With DFT-LDA, we obtain for O-deficient, Lu-doped monoclinic ZrO₂ (P21/c), 6.25% of cation sites holding Lu and 1.56% of O sites empty for charge neutrality (clamped to the polar phase's (001) plane at 0% biaxial strain, in its own lowest orientation, one quasi-random Zr30Lu2O63 cell) (remark: not checked against measurements) a mean static dielectric constant at fixed strain of 19.0, a strain-clamped static relative permittivity normal to the film, longest cell axis out of plane and unique twofold axis in plane of 15.9, an orientationally averaged ε∞ of 5.24, a smallest principal static relative permittivity, strain-clamped of 15.7, an intermediate principal value of the clamped static dielectric tensor of 20.1 and a largest principal low-frequency dielectric constant, clamped (fixed strain) of 21.1.

Calculations on Hf₀.₅Zr₀.₅O₂ (polar orthorhombic, No. 29) doped with La and Ta on 6.25% and 6.25% of the cation sites respectively (stress-free, one quasi-random Hf14Zr14La2Ta2O64 cell) with DFT-LDA yield a mean static dielectric constant at fixed strain of 24.5, a static dielectric tensor component ε11 at fixed strain, with 1 along the long axis a of 21.5, a clamped static relative permittivity along b of 27.2 and an εcc(0) at fixed strain, c being the polar axis of 24.9.

Calculations on tetragonal (P42/nmc) ZrO2 with Al on 6.25% of the cation sites and compensating vacancies on 1.56% of the O sites (clamped to the polar phase's (001) plane at -1% biaxial strain, in its own lowest orientation, one quasi-random Zr30Al2O63 cell) with DFT-LDA (remark: the same calculation in r2SCAN+rVV10 missed its lab check) yield a mean static dielectric constant at fixed strain of 34.5, an out-of-plane static permittivity at fixed strain, fourfold axis in plane of 41.8, a smallest principal static relative permittivity, strain-clamped of 20.7, an intermediate principal value of the clamped static dielectric tensor of 40.3 and a largest principal low-frequency dielectric constant, clamped (fixed strain) of 42.4.

Calculations on O-deficient, Ni-doped monoclinic ZrO₂ (P21/c), 3.12% of cation sites holding Ni and 1.56% of O sites empty for charge neutrality (stress-free, one quasi-random Zr31NiO63 cell) with DFT (PBEsol) yield a mean static dielectric constant at fixed strain of 20.3, a smallest principal static relative permittivity, strain-clamped of 17.0, an intermediate principal value of the clamped static dielectric tensor of 21.2 and a largest principal low-frequency dielectric constant, clamped (fixed strain) of 22.7.

With r²SCAN+rVV10 with PBEsol's Born charges and ε∞, we obtain for anatase TiO₂:Sc,Mo (2 Sc and 1 Mo at Ti sites, 8-formula-unit cell) (lowest arrangement found, stress-free, space group Cm, the ideal anatase cell's axes a ≤ b, single domain at 0 K and fixed strain) (remark: this method missed its lab check; functionals disagree over twofold along one direction; the cell is polar, so this may be a frozen ferroelectric's response) an avg. static dielectric constant κ of 66.0, a static dielectric constant ε0 in the a direction of 112, a static permittivity εb of 63.0 and a c-axis static dielectric constant of 23.0.

With HSE06 hybrid DFT, we obtain for O-deficient, Mg-doped monoclinic HfO₂ (P21/c), 6.25% of cation sites holding Mg and 3.12% of O sites empty for charge neutrality (stress-free, one quasi-random Hf30Mg2O62 cell) a mean static dielectric constant at fixed strain of 16.3, a smallest principal static relative permittivity, strain-clamped of 14.3, an intermediate principal value of the clamped static dielectric tensor of 16.9 and a largest principal low-frequency dielectric constant, clamped (fixed strain) of 17.8.

With DFT-LDA, we obtain for the Ruddlesden–Popper (RP) compound Sr₂TiO₄ ((001) film at 0% biaxial strain, space group I4/mmm, the ideal Ruddlesden-Popper cell's axes a ≤ b, single domain at 0 K and fixed strain) (remark: the same calculation in r2SCAN+rVV10 missed its lab check) an avg. static dielectric constant κ of 51.1, a static relative permittivity along the film normal of 18.5, a static dielectric constant ε0 in the a direction of 67.3, a static permittivity εb of 67.3 and a c-axis static dielectric constant of 18.5.

With r2SCAN meta-GGA, we obtain for the tetragonal (P42/nmc) phase of HfO₂ doped with Ba on 3.12% of cation sites, with 1.56% of the O sites vacant for charge compensation (stress-free, one quasi-random Hf31BaO63 cell) (remark: the same calculation in r2SCAN+rVV10 missed its lab check; the tetragonal cell is distorted, and is tetragonal only on average) a mean static dielectric constant at fixed strain of 35.2, a smallest principal static relative permittivity, strain-clamped of 27.3, an intermediate principal value of the clamped static dielectric tensor of 32.9 and a largest principal low-frequency dielectric constant, clamped (fixed strain) of 45.6.